Calculated properties

Calculations on thermal ALD of Rh on Rh(211) from Rh(hfac)(CO)2, then H2 (doses: 10 Pa for 2 s then 100 Pa for 10 s, with 5 s purges, hfac: hexafluoroacetylacetonate) with a mean-field microkinetic model on r2SCAN+rVV10//rev-vdW-DF2 (worse than guessing on published processes) (remark: this model missed its lab check; every site acts as a step edge in the model; the precursor already loosens a ligand as it lands; the model has no sink for the precursor's carbon, so any that stays limits growth; the slab's lower magnetic state isn't used; no growth of Rh; that may be false, as this functional puts deposition too far uphill) yield a net Rh loading per cycle at T = 100 °C of 0.011 atoms/nm².